First-principles data

As measured, C (diamond, Fd-3m) has a band gap of 5.45 eV (undoped). The (0001) surface of lonsdaleite (C) in P63/mmc (12.5 Å film, hydrogen-capped) was studied in HSE06@PBE, where its computed band gap equals 3.0 eV.
Within PBEsol, Li5NCl2(11-20) surface in R-3m, no. 166 (film 7.2 angstroms in thickness) is found to have a computed band gap of 1.6 eV.
Within HSE06@PBE, the (11-20) surface of wurtzite SnC in P63mc (10.7 Å film, hydrogen-capped) is found to have a computed band gap of 2.8 eV.
Measurements on bulk AlN (2H, P63mc) find a band gap of 6.2 eV (direct). wurtzite aluminum nitride(10-10) surface in P6_3mc, no. 186 (film 16.3 angstroms in thickness) was studied in HSE06@PBE, where its computed band gap equals 4.1 eV.